According to r2SCAN+D3(BJ), WHfS4 (P-6m2) has a formation energy of -1.24 eV/atom.
According to GGA-PBEsol, Ba2SiGeO6 (P21) has a transverse speed of sound in a polycrystal of 2.391 km/s, an elastic Debye temperature of 313.6 K and a hole mass (harmonic mean over directions) of 5.031 m_e.
According to GGA-PBEsol, Ti2HfMoC4 (P2/m) has a bulk modulus of 284 GPa.
At the HSE level, Ge3Sn5 (R3m) shows a volume of 30.6 Å³/atom.
According to WC, MgHgTe2 (P-4m2) (remark: doubtful: it includes the strain energy of another functional's geometry) has an energy of mixing from HgTe and MgTe in the F-43m structure of 14.58 meV/atom.
According to TM, orthorhombic SiS2 (Ibam) has a calculated smallest direct gap of 3.247 eV.
At the GGA-PBEsol level, Pd2Ag2Al (I4/mmm) (+1.5% shear strain between [100] and [001]) (remark: without LO-TO splitting) shows a highest zone-center phonon of 337 cm-1.
At the r2SCAN+rVV10 level, KYIn2Cl6 (R3) (remark: doubtful: it relaxed to a cell whose proportions differ from the given one's by over 8%) shows a hole mass (harmonic mean over directions) of 2.909 m_e.